First-principles data

r2SCAN meta-GGA predicts that the GaZn2Y3 (10-10) surface [P-3m1, no. 164] (d_slab = 8.6 Å) has a surface energy of 1.24 J/m². DFT-LDA predicts that the (110) surface of V2Ni3 [Cmcm] (8.3 Å film) (remark: doubtful: it includes the strain energy of another functional's geometry) has a surface energy of 3.16 J/m². DFT (PBEsol) predicts that the TiSrO3 (10-11) surface [R-3, no. 148] (d_slab = 4.4 Å) has a surface energy of 0.66 J/m². HSEsol gives the SnSc2MgO6 (10-10) surface [P-3m1, no. 164] (d_slab = 11.6 Å) (remark: doubtful: it includes the strain energy of another functional's geometry) a surface energy of 0.83 J/m². r²SCAN+D3(BJ) predicts that the Rb2N3I (100) surface [P4/mbm, no. 127] (d_slab = 15.5 Å) (remark: doubtful: it includes the strain energy of another functional's geometry) has a surface energy of 0.25 J/m². r2SCAN meta-GGA predicts that the In3SbTe2 (10-10) surface [P-3m1, no. 164] (d_slab = 7.5 Å) has a surface energy of 0.33 J/m². r2SCAN meta-GGA predicts that the In5AsSb4 (11-20) surface [R-3m, no. 166] (d_slab = 8.4 Å) (remark: doubtful: it includes the strain energy of another functional's geometry) has a surface energy of 0.44 J/m². PET-OMat-S (machine-learned potential) gives the HfSrSb2 (11-20) surface [R-3m, no. 166] (d_slab = 4.2 Å) a surface energy of 0.53 J/m². r2SCAN meta-GGA gives the (101) surface of YNi2Zn4 [I4/mmm] (11.7 Å film) a surface energy of 1.65 J/m². r2SCAN meta-GGA predicts that the VTi2ZrN4 (11-20) surface [R-3m, no. 166] (d_slab = 6.0 Å) has a surface energy of 2.60 J/m². DFT (PBEsol) gives the MoSrF6 (110) surface [Fm-3m, no. 225] (d_slab = 9.2 Å) a surface energy of 0.38 J/m². r2SCAN meta-GGA predicts that the Ag2Pd6Pt (100) surface [C2/m, no. 12] (d_slab = 12.4 Å) has a surface energy of 1.54 J/m². HSE06 hybrid DFT gives the CaSr4Ba7 (10-10) surface [P-3m1, no. 164] (d_slab = 17.5 Å) (remark: doubtful: it includes the strain energy of another functional's geometry) a surface energy of 0.36 J/m². r2SCAN meta-GGA predicts that the InAg8 (100) surface [I4/mmm, no. 139] (d_slab = 8.7 Å) has a surface energy of 1.02 J/m². PET-OMat-S (machine-learned potential) gives the Co2TiSi (110) surface [Fm-3m, no. 225] (d_slab = 8.0 Å) a surface energy of 1.78 J/m². HSE03 predicts that the (110) surface of Zr4TiN5 [I4/m] (5.0 Å film) (remark: doubtful: it includes the strain energy of another functional's geometry) has a surface energy of 2.28 J/m². HSE06 hybrid DFT gives the SnTi2 (001) surface [I4/mmm, no. 139] (d_slab = 18.0 Å) (remark: doubtful: it includes the strain energy of another functional's geometry) a surface energy of 2.73 J/m². HSEsol predicts that the CrV11 (010) surface [Cmmm, no. 65] (d_slab = 6.3 Å) (remark: doubtful: it includes the strain energy of another functional's geometry) has a surface energy of 2.92 J/m². HSE06 hybrid DFT gives the Ag2Au8Sc (100) surface [C2/m, no. 12] (d_slab = 21.4 Å) (remark: doubtful: it includes the strain energy of another functional's geometry) a surface energy of 0.96 J/m². DFT-LDA predicts that the ZnGeN2 (11-20) surface [R3m, no. 160] (d_slab = 6.4 Å) (remark: doubtful: it includes the strain energy of another functional's geometry) has a surface energy of 1.45 J/m². PET-OMat-S (machine-learned potential) predicts that the In4AuNi (101) surface [P4/mmm, no. 123] (d_slab = 11.0 Å) has a surface energy of 0.57 J/m². SCAN+rVV10 gives the Al2MgBa2As4 (010) surface [C2/m, no. 12] (d_slab = 6.1 Å) (remark: doubtful: it includes the strain energy of another functional's geometry) a surface energy of 1.00 J/m². r2SCAN meta-GGA predicts that the (110) surface of FePt5 [P4/mmm] (7.7 Å film) (remark: doubtful: it includes the strain energy of another functional's geometry) has a surface energy of 2.03 J/m². HISS+SOC predicts that the ZrO2 (001) surface [C2/m, no. 12] (d_slab = 13.0 Å) (remark: doubtful: it includes the strain energy of another functional's geometry) has a surface energy of 1.44 J/m². As measured, ZrO2 (amorphous) has a mean surface energy of 0.7 J/m² (surface enthalpy, derived from calorimetric data).